Ag4MnNiGe2S8 (Amm2) / HSE06 / largest spin moment on one atom 4.391 μB
Cs2NiBr5 (P4/mmm) / r2SCAN+rVV10 / largest spin moment on one atom 0.810 μB
C14H24N2NiO15P4 (#15), (001) plane strained biaxially by -1% / r2SCAN+rVV10 / largest spin moment on one atom 1.685 μB
BaFeS2O8 (#164), uniaxial strain ε = +0.75% along [0001] / PBEsol / largest spin moment on one atom 3.494 μB / energy relative to the unstrained cell 0.143 meV/atom / uniaxial stress, positive in tension 0.433 GPa
YFeO3 (Imma) / HSE06 / largest spin moment on one atom 4.252 μB
manganese(II) hydride (#139) / HSE06 (remark: not the ground state; doubtful: differences from other cells or methods may come from unequal k-meshes, smearings or other settings) / largest spin moment on one atom 3.153 μB
manganese chromium fluoride MnCrF5 (#15) / vdW-DF-C09 / largest spin moment on one atom 4.611 μB
CaLa2IrO6 (R-3), on the lattice of CaLa2CoO6 / HSE12 / largest spin moment on one atom 0.730 μB
Ba2CuSi2O7 (#113), under 6 GPa / PBEsol+U / largest spin moment on one atom 0.782 μB
Mn2CuGe (P4/mmm), spins up-up-down-down / PBEsol / largest spin moment on one atom 2.546 μB / energy relative to the parallel start 66.57 meV per Mn atom / density of states within about 0.4 eV of the Fermi level 0.784 states/eV per atom
K2TiFCl4 (#123) / r2SCAN / largest spin moment on one atom 0.875 μB / median energy of the optical transitions 10.20 eV
lithium manganese bismuth oxide LiMnBiO (#51) / r2SCAN+rVV10 / largest spin moment on one atom 3.448 μB